Formula	Space group	System	Theory	Remark	S at carrier concentration 1e+18 cm⁻³ and T = 600 K [μV/K]	S at carrier concentration 1e+19 cm⁻³ and T = 600 K [μV/K]	S at carrier concentration 1e+20 cm⁻³ and T = 600 K [μV/K]	S at carrier concentration 1e+21 cm⁻³ and T = 600 K [μV/K]
Ba2TeSe3	Immm	holes	r2SCAN+SOC	The undoped crystal's own electrons and holes change the coefficient by 10 μV/K or more up to 10²¹ per cm³ at 300 K, up to 10²¹ at 600 K and up to 10²¹ at 900 K, and the second set's often at heavier doping and lower temperature too. Those values, of which some even have their sign reversed, hang on the overlap, and on giving electrons and holes the same relaxation time. r2SCAN can close a real gap. HSE06 gives these bands no gap	-1	-1	-2	-10
V2PdO6	C2/c	p-type conduction	r2SCAN+SOC	The undoped crystal's own electrons and holes change the coefficient by 10 μV/K or more up to 10¹⁸ per cm³ at 600 K and up to 10¹⁹ at 900 K, and the second set's often at heavier doping and lower temperature too. Those values hang on the gap, and on giving electrons and holes the same relaxation time. r2SCAN usually makes a gap too narrow. HSE06 gives these bands a gap of 1.99 eV	659	496	301	124
Ti2ZnCaO6	C2/c	p-type conduction	HSE06+SOC	-	757	559	362	176
ordered Sr0.8Ca0.2F2	I4/m	p-type conduction	r2SCAN+SOC	-	880	682	484	290